When N at the C position paired with a Si vacancy (N_C–V_Si) in 4H-SiC [P6_3mc, no. 186] (4H polytype, charge -2, spin 1/2, on the hexagonal site of C and the quasi-cubic site of Si, about C1 symmetry, nucleus: C with 3 Si at 1.83 to 1.84 Å, with the most spin) is calculated with HSE06, the principal ¹³C hyperfine coupling constant of smallest magnitude is 59.6 MHz, the middle principal component of the carbon-13 HFC tensor (ordered by magnitude) is 59.7 MHz, the largest-magnitude principal value of the ¹³C hyperfine tensor is 239 MHz and the core-polarization contribution to the ¹³C isotropic hyperfine coupling constant is -68.1 MHz.